Q: What does PET-MAD-S 1.6 (machine-learned potential) give for InAl2GaAsBi3 [Pm, #6]?
A: The VRH shear modulus G is 23.95 GPa, the Hill-averaged Young's modulus is 61.14 GPa, the isotropic Poisson ratio (VRH) is 0.277, the aggregate compressional wave velocity V_P is 3.514 km s⁻¹, the speed of sound (shear waves, polycrystal) is 1.953 km s⁻¹ and the Debye temperature derived from elastic moduli is 206.0 K.

Task: estimate the PBEsol result for TlAgNa2Cl6 [R3, #146].
Answer: VRH shear modulus G 8.02 GPa, Hill-averaged Young's modulus 22.12 GPa, C11 41.43 GPa, C12 26.39 GPa, C13 24.51 GPa and C33 39.40 GPa

Task: estimate the r2SCAN+D3(BJ) result for SnSiGe2S4Se4 [C2/m, #12].
Answer: VRH shear modulus G 23.76 GPa, Hill-averaged Young's modulus 59.17 GPa, highest Gamma-point phonon wavenumber of the calculated cell 463.7 cm-1, mixing enthalpy with respect to P-3m1 SnGeS2Se2 and P-3m1 SiGeS2Se2 8.312 meV per atom and isotropic Poisson ratio (VRH) 0.245

Q: What does MACE-MPA-0 (machine-learned potential) give for Sr2Cu [Pnnm]?
A: The VRH shear modulus G is 9.25 GPa, the Hill-averaged Young's modulus is 23.82 GPa, the isotropic Poisson ratio (VRH) is 0.287, the aggregate compressional wave velocity V_P is 3.085 km s⁻¹, the speed of sound (shear waves, polycrystal) is 1.685 km s⁻¹ and the Debye temperature derived from elastic moduli is 162.8 K.